Ag3Zr2F14 in P-1
functional: HSE
theoretical least direct gap: 2.92 eV

TaHfN2 in P4/mmm, #123
functional: r²SCAN+rVV10
volume: 11 Å³/atom

La8Ge5S in I-4, #82
functional: r²SCAN
volume: 29 Å³/atom

Zr15OsO32 in P1
functional: r²SCAN
bulk modulus: 210 GPa

Sn3Ca2O8 in C2/m, #12
functional: r²SCAN
shear modulus: 51 GPa
Young's modulus: 135 GPa

Ac2S3 in Pnma, #62, neutral S vacancy
functional: r²SCAN
change of the net moment by a vacancy: 0.00 μB

AlGa2Zr2C4 (0001) in P63/mmc, #194
functional: r²SCAN
surface energy: 1.0 J/m2

Cu2ZnSiTeSe3 in Cm
functional: HSE06+D3
formation energy: -0.4 eV/atom

Sc4GeTe3 in Cmmm, #65
functional: r²SCAN
formation energy: -1.3 eV/atom

AlSiTe in R-3m
functional: r²SCAN
formation energy: -0.3 eV/atom

K3SbSe4 in I-43m, #217
functional: HSE
theoretical least direct gap: 2.39 eV

W2As3 (100) in C2/m, #12
functional: r²SCAN
adsorption energy of H by r2SCAN: 0.00 eV

SnAl3In2Ba5 in P-6m2, #187
functional: r²SCAN
formation energy: -0.5 eV/atom

CrNi15Sb4 in P4/mmm
functional: r²SCAN
remark: the magnetic order is undecided
magnetic moment: 0.2 μB/atom

BaTiF6 in R-3m
functional: HSE
theoretical least direct gap: 6.84 eV

InHf in P4/mmm, #123
functional: r²SCAN+rVV10
theoretical band gap: 0.0 eV

Ni2Y5Te2 (021) in Cmcm, #63, nonmagnetic calculation
functional: r²SCAN
work function: 2.8 eV

InCu4Mg (110) in F-43m, #216, slab: large
functional: RPBE
adsorption energy of H by RPBE: -0.12 eV

columbite-type Ta2CdO6
functional: r²SCAN
magnetic moment: 0.0 μB/atom

SnCdCu2Te2S2 in Fmm2, #42, anion: S
functional: r²SCAN+rVV10
energy of hydrolysis to H2S: 0.11 eV per H₂O

Pd5InSi in P4/mmm
functional: r²SCAN
magnetic moment: 0.0 μB/atom

Rh2Mg9Ba in I41/amd, #141
functional: r²SCAN
magnetic moment: 0.0 μB/atom

Bi2TeO6 in Cmce, #64, Sn substitutional on Te
functional: the study of a defect (r²SCAN, against HSE06's band edges, with one trapped carrier's self-interaction removed)
defect's formation energy in mid-gap, under the growth that favours it: 1.71 eV

Al2Co3Sc in P-3m1, #164
functional: GGA-PBEsol
density: 6.22 g/cm³
energy above competing phases: 14 meV/atom
states at Fermi level: 0.22 per eV per atom

AlTa4C3 in P63/mmc, #194, dilute Y solute
functional: r²SCAN
heat of solution of Y: -0.82 eV
heat of solution of Y at saturation: 0.61 eV
change of volume by one atom of Y: 6.5 Å³

MAX-phase GaTi2N
functional: r²SCAN
density: 5.78 g/cm³
energy above competing phases: -41 meV/atom
cohesive energy: 5.57 eV/atom
states at Fermi level: 0.41 per eV per atom
measured: density = 5.75 g/cm³ (theoretical density from lattice parameters)

Ca3SbBO3 in P63/mmc
functional: G0W0@r²SCAN, before the exciton
theoretical band gap by G0W0, before the exciton: 3.65 eV

Cr2FeTe4 in C2/m, #12
functional: r²SCAN
formation energy: -0.3 eV/atom

Sc2Mo in P4/nmm, compare: elements
functional: LDA
volume in LDA: 19.62 Å³ per atom
formation energy in LDA: 0.008 eV per atom
largest moment on an atom in LDA: 0.00 μB

Sc4Sr3O9 in R3, #146
functional: r²SCANh
theoretical band gap: 4.9 eV

MoErF6 in Fm-3m, #225
functional: r²SCAN+U
density: 4.23 g/cm³
energy above competing phases: 50 meV/atom

Zr2Cu2Ga3 in Cmcm
functional: r²SCAN+rVV10
shear modulus: 79 GPa
Young's modulus: 198 GPa